Computed values

We ran RPBE//r2SCAN+rVV10 on the etch step (*N)2SiF2 + HF(g) → (*N)SiF3 + *NH (HF breaking the Si-N back bond; once the site has reacted with 1 HF; the site also has a dative bond to *NH2) on β-Si3N4(0001) with 6.0 × 10¹⁴ F/cm² and 6.0 × 10¹⁴ NH/cm² (1.50 nm² surface cell) (remark: r2SCAN+rVV10 missed its lab check on barriers) and found that its transition-state energy (relative to the separated reactants) is 1.25 eV.

When the ligand transfer F* + Al(CH3)3 → CH3* + AlF(CH3)2, which hands CH3 to a top Ga atom (originally bonded to 3 F and 2 O) on fluorinated β-phase Ga2O3(010) with 11.6 F per square nanometre (1.37 nm² surface cell) is calculated with RPBE//r2SCAN+rVV10 (remark: r2SCAN+rVV10 missed its lab check on barriers; the saddle may be that of another motion; the surface is metastable, as it has a lower form), the transition-state energy (relative to the separated reactants) is -1.05 eV, the reverse barrier (from the adsorbed products) is 0.43 eV and the overall barrier (largest rise from any state to a later one, desorption included) is 0.27 eV.

When the reaction HfCp(NMe2)3 → Hf(C5H5)(NMe2)2* + NMe2* (HfCp(NMe2)3 = (cyclopentadienyl)tris(dimethylamido)hafnium) at a full inhibitor layer of octylphosphonic acid (bound by OctPO3H2 → PC8H18O3* + ½ H2; 5.4 per nm²) on bare W(110) (1.48 nm² cell) is calculated with rev-vdW-DF2//r2SCAN+rVV10 (remark: not checked against measurements; a structure isn't fully relaxed; a surface atom is drawn up, over an unknown barrier; from a constrained structure, not a true saddle; its electronic state is in doubt), the transition-state energy (relative to the separated reactants) is 13.58 eV, the activation barrier (from the adsorbed state) is 14.10 eV and the shift of the transition-state energy by the inhibitor (inhibited less uninhibited surface, each at its best site) is 15.96 eV.

We ran optB88-vdW//r2SCAN+rVV10 on the reaction AlMe3 → AlMe2* + Me* (AlMe3 = trimethylaluminium) on amorphous Al2O3 with 7.2 OH per nm² (1.11 nm² cell) (remark: r2SCAN+rVV10 missed its lab check on barriers; one patch of a glass that a learned potential made; other bonds change too; the slab has a lower form) and found that its transition-state energy (relative to the separated reactants) is -1.18 eV.